crystal & symmetry & case & functional & remark & result \\
\hline
VMoO5 & P4/n & Hf substituting for Mo, 1 in 4 & r2SCAN & - & density of states within about 0.4 eV of the Fermi energy 0.149 states/eV per atom; spin polarization near E$_F$ 85.55 %; net spin magnetisation per cell 2 Bohr magnetons; highest spin magnetic moment among all atomic sites 0.357 Bohr magnetons \\
Sc3SnO & C2/m & Ti substituting for Sn, 1 in 6 & HSE06 & - & density of states within about 0.4 eV of the Fermi energy 0.583 states/eV per atom \\
Ni$_7$Al & No. 225 & Zn$_\text{Al}$, 1 out of 4 & BEEF-vdW & - & density of states within about 0.4 eV of the Fermi energy 1.284 states/eV per atom; spin polarization near E$_F$ -47.12 %; net spin magnetisation per cell 11.72 Bohr magnetons; highest spin magnetic moment among all atomic sites 0.515 Bohr magnetons \\
TiCu$_4$ZnAl$_2$ & No. 123 & Au$_\text{Zn}$, 1 out of 4 & r²SCAN+SOC & - & density of states within about 0.4 eV of the Fermi energy 0.403 states/eV per atom \\
Ca$_3$AuSn$_3$Ge$_2$ & No. 157 & neutral v$_\text{Ge}$, 27-atom simulation cell & r²SCAN+SOC & - & density of states within about 0.4 eV of the Fermi energy 0.363 states/eV per atom \\
YPtSi & No. 62 & - & HSE06 & - & density of states within about 0.4 eV of the Fermi energy 0.311 states/eV per atom \\
PtPdTe$_3$S & - & Cu$_\text{Pt}$ in a sheet, 1 out of 4 & vdW-DF-cx & - & density of states within about 0.4 eV of the Fermi energy 0.446 states/eV per atom \\
Ni$_3$InSnS$_2$ & No. 166 & - & r2SCAN & - & density of states within about 0.4 eV of the Fermi energy 0.441 states/eV per atom \\
Sr$_2$Pt$_4$Ga$_3$Bi & No. 21 & - & PBEsol & - & density of states within about 0.4 eV of the Fermi energy 0.457 states/eV per atom \\
BaPdSnSi$_2$ & No. 107 & - & PBEsol & - & density of states within about 0.4 eV of the Fermi energy 0.339 states/eV per atom \\
NiAs-type TiSe & P63/mmc & Al substituting for Ti, 1 in 18 & HSE06 & doubtful: the cells may differ in a second way, such as a distortion that only some of them made, so their differences needn't come from the stated change & density of states within about 0.4 eV of the Fermi energy 0.493 states/eV per atom \\
Zr3Ta4C7 & P-1 & neutral Zr vacancy (site 2 of 2), 42-atom cell & HSEsol & - & density of states within about 0.4 eV of the Fermi energy 0.218 states/eV per atom \\
Hf2PdSb3 & P-4m2 & Au substituting for Pd, 1 in 4 & r²SCAN+SOC & - & density of states within about 0.4 eV of the Fermi energy 0.467 states/eV per atom \\
IrAl$_2$ & No. 63 & - & r2SCAN & - & density of states within about 0.4 eV of the Fermi energy 0.201 states/eV per atom \\
γ′-TaCo$_3$ & - & Na atom occupying a Co lattice site, 1 in 24 & MS-B86bl & doubtful: the cells may be in different spin or electronic states, so their differences needn't come from the stated change & density of states within about 0.4 eV of the Fermi energy 0.707 states/eV per atom \\
WTiC2 & Pmm2 & Ta substituting for Ti, 1 in 8 & r²SCAN+SOC & - & density of states within about 0.4 eV of the Fermi energy 0.643 states/eV per atom \\